Computed values

transition-state theory on optB88-vdW//r2SCAN+rVV10 predicts that RuO4 adsorbed on hexagonal La₂O₃(0001) surface with a hydroxyl density of 10.0 OH/nm² (1.20 nm² supercell) (remark: not checked against measurements; an electron probably moves on adsorption; its electronic state is in doubt; the slab has a lower form; the surface has many forms, and lower ones may exist) has a Arrhenius activation energy of molecular desorption (250 °C) of 0.86 eV, a log10 of the rate constant of molecular desorption in s⁻¹ (150 °C) of 5.9, a log10 of the rate constant of molecular desorption in s⁻¹ (250 °C) of 7.9, a log10 of the rate constant of molecular desorption in s⁻¹ (350 °C) of 9.2 and a log10 of the rate constant of molecular desorption in s⁻¹ (450 °C) of 10.1.
transition-state theory on optB88-vdW//r2SCAN+rVV10 gives MoCl5 adsorbed on a full inhibitor layer of acetic acid (bound by AcOH + OH* → C2H3O2* + H2O; 3.4 per nm²) on W native oxide, modeled as a-WO₃ with 4.1 OH/nm² (1.46 nm² supercell) (remark: not checked against measurements; one patch of a glass that a learned potential made; with estimated vibrations) a Arrhenius activation energy of molecular desorption (400 °C) of 1.10 eV, a log10 of the rate constant of molecular desorption in s⁻¹ (250 °C) of 7.6, a log10 of the rate constant of molecular desorption in s⁻¹ (400 °C) of 10.0 and a log10 of the rate constant of molecular desorption in s⁻¹ (550 °C) of 11.5.
transition-state theory on rev-vdW-DF2//r2SCAN+rVV10 gives MoCl5 adsorbed on a full inhibitor layer of FC6H4NH2 (bound by FC6H4NH2 + OH* → C6H5NF* + H2O; 3.6 per nm²) on amorphous Al₂O₃ with 7.2 OH/nm² (1.11 nm² supercell) (remark: not checked against measurements; one patch of a glass that a learned potential made; the adsorbed precursor is ionized, so this holds only at about one per cell; the slab has a lower form; with estimated vibrations) a Arrhenius activation energy of molecular desorption (400 °C) of 0.50 eV, a log10 of the rate constant of molecular desorption in s⁻¹ (250 °C) of 11.7 and a log10 of the rate constant of molecular desorption in s⁻¹ (400 °C) of 12.8.
transition-state theory on rev-vdW-DF2//r2SCAN+rVV10 gives (cyclopentadienyl)tris(dimethylamido)hafnium adsorbed on bare NiSi(010), in the setting Pnma, whose b is the shortest axis (1.13 nm² cell) (remark: not checked against measurements; the slab has a lower form) a Arrhenius activation energy of molecular desorption (250 °C) of 1.72 eV, a log10 of the rate constant of molecular desorption in s⁻¹ (150 °C) of 1.6, a log10 of the rate constant of molecular desorption in s⁻¹ (250 °C) of 5.5, a log10 of the rate constant of molecular desorption in s⁻¹ (350 °C) of 8.1 and a log10 of the rate constant of molecular desorption in s⁻¹ (450 °C) of 10.0.
transition-state theory on ωB97M-V//r2SCAN+rVV10 gives ZrCl4 adsorbed on a full inhibitor layer of aniline (bound by aniline + OH* → C6H6N* + H2O; 4.2 per nm²), less one molecule per cell, on amorphous HfO₂ with 6.7 OH/nm² (1.19 nm² supercell) (remark: not checked against measurements; one patch of a glass that a learned potential made; with estimated vibrations) a Arrhenius activation energy of molecular desorption (250 °C) of 2.06 eV, a log10 of the rate constant of molecular desorption in s⁻¹ (150 °C) of -6.4, a log10 of the rate constant of molecular desorption in s⁻¹ (250 °C) of -1.7 and a log10 of the rate constant of molecular desorption in s⁻¹ (350 °C) of 1.5.
transition-state theory on optB88-vdW//r2SCAN+rVV10 gives TiBr4 adsorbed on a full inhibitor layer of (dimethylamino)trimethylsilane (bound by SiMe3(NMe2) → SiC5H14N* + ½ H2; 1.9 per nm²), less one molecule per cell, on bare Ru(0001) (1.57 nm² cell) (remark: not checked against measurements; with estimated vibrations) a Arrhenius activation energy of molecular desorption (400 °C) of 3.72 eV, a log10 of the rate constant of molecular desorption in s⁻¹ (250 °C) of -18.3, a log10 of the rate constant of molecular desorption in s⁻¹ (400 °C) of -10.3 and a log10 of the rate constant of molecular desorption in s⁻¹ (550 °C) of -5.2.
transition-state theory on rev-vdW-DF2//r2SCAN+rVV10 gives bis(ethylcyclopentadienyl)ruthenium adsorbed on a full inhibitor layer of phenol (bound by phenol + OH* → C6H5O* + H2O; 4.1 per nm²) on amorphous SiO₂ with 4.1 OH/nm² (1.45 nm² supercell) (remark: not checked against measurements; one patch of a glass that a learned potential made; the slab has a lower form; with estimated vibrations) a Arrhenius activation energy of molecular desorption (250 °C) of 0.69 eV, a log10 of the rate constant of molecular desorption in s⁻¹ (150 °C) of 10.0, a log10 of the rate constant of molecular desorption in s⁻¹ (250 °C) of 11.6 and a log10 of the rate constant of molecular desorption in s⁻¹ (350 °C) of 12.6.
transition-state theory on HSE06-D3(BJ)//r2SCAN+rVV10 predicts that MoCl5 adsorbed on a full inhibitor layer of pyridine (bound by pyridine → C5H4N* + H*; 2.0 per nm²) on amorphous MoO₃ with 4.1 × 10¹⁴ OH/cm² (model of Mo native oxide) (1.46 nm² supercell) (remark: not checked against measurements; its electronic state is in doubt; one patch of a glass that a learned potential made; with estimated vibrations) has a Arrhenius activation energy of molecular desorption (400 °C) of 1.68 eV, a log10 of the rate constant of molecular desorption in s⁻¹ (250 °C) of 0.7, a log10 of the rate constant of molecular desorption in s⁻¹ (400 °C) of 4.3 and a log10 of the rate constant of molecular desorption in s⁻¹ (550 °C) of 6.6.
transition-state theory on r2SCAN+rVV10 predicts that bis(ethylcyclopentadienyl)ruthenium adsorbed on a full inhibitor layer of (dimethylamino)trimethylsilane (bound by SiMe3(NMe2) → SiC5H14N* + ½ H2; 1.9 per nm²), less one molecule per cell, on pristine Cu(110) (1.08 nm² supercell) (remark: not checked against measurements; with estimated vibrations) has a Arrhenius activation energy of molecular desorption (250 °C) of 1.50 eV, a log10 of the prefactor of molecular desorption in s⁻¹ (250 °C) of 17.7, a log10 of the rate constant of molecular desorption in s⁻¹ (150 °C) of -0.2, a log10 of the rate constant of molecular desorption in s⁻¹ (250 °C) of 3.2 and a log10 of the rate constant of molecular desorption in s⁻¹ (350 °C) of 5.5.
transition-state theory on ωB97M-V//r2SCAN+rVV10 predicts that bis(ethylcyclopentadienyl)ruthenium adsorbed on a full inhibitor layer of pinacolborane (bound by HBpin + H* → BC6H12O2* + H2; 1.7 per nm²), less one molecule per cell, on amorphous Si₃N₄ with 4.3 NH₂ and 4.3 NH per 100 Å² of surface (1.16 nm² supercell) (remark: not checked against measurements; one patch of a glass that a learned potential made; the slab has a lower form; with estimated vibrations) has a Arrhenius activation energy of molecular desorption (250 °C) of 1.18 eV, a log10 of the rate constant of molecular desorption in s⁻¹ (150 °C) of 4.1, a log10 of the rate constant of molecular desorption in s⁻¹ (250 °C) of 6.9 and a log10 of the rate constant of molecular desorption in s⁻¹ (350 °C) of 8.7.
transition-state theory on rev-vdW-DF2//r2SCAN+rVV10 predicts that MoF6 adsorbed on a full inhibitor layer of aniline (bound by aniline → C6H6N* + ½ H2; 2.7 per nm²) on pristine W(110) (1.48 nm² supercell) (remark: not checked against measurements; with estimated vibrations) has a Arrhenius activation energy of molecular desorption (400 °C) of 1.71 eV, a log10 of the rate constant of molecular desorption in s⁻¹ (250 °C) of 0.0, a log10 of the rate constant of molecular desorption in s⁻¹ (400 °C) of 3.7 and a log10 of the rate constant of molecular desorption in s⁻¹ (550 °C) of 6.1.
transition-state theory on rev-vdW-DF2//r2SCAN+rVV10 predicts that H2 adsorbed on AlN(0001), with NH2 on three in four of the top Al atoms and NH3 on the rest, carrying the product of N-H* + MoO2(acac)2 → N-MoO(OH)(acac)2* (1.00 nm² supercell) (remark: not checked against measurements; the polar slab has an unscreened field; the precursor's own reaction is doubtful; the reference surface relaxed to a lower form) has a Arrhenius activation energy of molecular desorption (250 °C) of 0.04 eV, a log10 of the rate constant of molecular desorption in s⁻¹ (150 °C) of 12.8, a log10 of the rate constant of molecular desorption in s⁻¹ (250 °C) of 12.9, a log10 of the rate constant of molecular desorption in s⁻¹ (350 °C) of 13.0 and a log10 of the rate constant of molecular desorption in s⁻¹ (450 °C) of 13.0.
transition-state theory on r2SCAN+rVV10 gives acetylacetone (enol) adsorbed on bare cubic TaN(100), distorted (1.54 nm² supercell) (remark: not checked against measurements; a structure isn't fully relaxed; the ideal slab's distortion is peculiar to this cell) a Arrhenius activation energy of molecular desorption (250 °C) of 3.41 eV, a log10 of the prefactor of molecular desorption in s⁻¹ (250 °C) of 20.2, a log10 of the rate constant of molecular desorption in s⁻¹ (150 °C) of -20.4, a log10 of the rate constant of molecular desorption in s⁻¹ (250 °C) of -12.6, a log10 of the rate constant of molecular desorption in s⁻¹ (350 °C) of -7.4 and a log10 of the rate constant of molecular desorption in s⁻¹ (450 °C) of -3.6.
transition-state theory on rev-vdW-DF2//r2SCAN+rVV10 gives bis(acetylacetonato)dioxomolybdenum adsorbed on hydroxylated monoclinic ZrO2(-111), with 4.5 bridging OH per nm² (1.33 nm² cell) (remark: not checked against measurements; includes a rearrangement of the surface) a Arrhenius activation energy of molecular desorption (250 °C) of 1.59 eV, a log10 of the rate constant of molecular desorption in s⁻¹ (150 °C) of 2.2, a log10 of the rate constant of molecular desorption in s⁻¹ (250 °C) of 5.8, a log10 of the rate constant of molecular desorption in s⁻¹ (350 °C) of 8.2 and a log10 of the rate constant of molecular desorption in s⁻¹ (450 °C) of 10.0.
transition-state theory on optB88-vdW//r2SCAN+rVV10 gives bis(ethylcyclopentadienyl)ruthenium adsorbed on a full inhibitor layer of butanethiol (bound by BuSH → C4H9S* + ½ H2; 5.0 per nm²) on Mo(110) with a (2×1) array of threefold-coordinated O adatoms at a coverage of 0.5 ML (1.82 nm² supercell) (remark: not checked against measurements; with estimated vibrations) a Arrhenius activation energy of molecular desorption (250 °C) of 0.92 eV, a log10 of the rate constant of molecular desorption in s⁻¹ (150 °C) of 7.3, a log10 of the rate constant of molecular desorption in s⁻¹ (250 °C) of 9.4 and a log10 of the rate constant of molecular desorption in s⁻¹ (350 °C) of 10.8.
transition-state theory on optB88-vdW//r2SCAN+rVV10 predicts that H2O adsorbed on a full inhibitor layer of trimethoxy(propyl)silane (bound by Si(nPr)(OMe)3 → SiC5H13O2* + CH3O*; 1.3 per nm²) on pristine C54-TiSi₂(001) (1.57 nm² supercell) (remark: r2SCAN+rVV10 missed its lab check on layers' densities and losses; the slab has a lower form) has a Arrhenius activation energy of molecular desorption (250 °C) of 0.76 eV, a log10 of the rate constant of molecular desorption in s⁻¹ (150 °C) of 6.7, a log10 of the rate constant of molecular desorption in s⁻¹ (250 °C) of 8.4, a log10 of the rate constant of molecular desorption in s⁻¹ (350 °C) of 9.6 and a log10 of the rate constant of molecular desorption in s⁻¹ (450 °C) of 10.4.
transition-state theory on r2SCAN+rVV10 gives MoCl5 adsorbed on a full inhibitor layer of butylphosphonic acid (bound by BuPO3H2 → PC4H10O3* + H*; 2.8 per nm²) on wz-CoO(0001) with 5.7 bridging OH nm⁻², as a model of the native oxide on cobalt (1.40 nm² supercell) (remark: not checked against measurements; with estimated vibrations) a Arrhenius activation energy of molecular desorption (400 °C) of 1.91 eV, a log10 of the prefactor of molecular desorption in s⁻¹ (400 °C) of 17.5, a log10 of the rate constant of molecular desorption in s⁻¹ (250 °C) of -1.0, a log10 of the rate constant of molecular desorption in s⁻¹ (400 °C) of 3.2 and a log10 of the rate constant of molecular desorption in s⁻¹ (550 °C) of 5.8.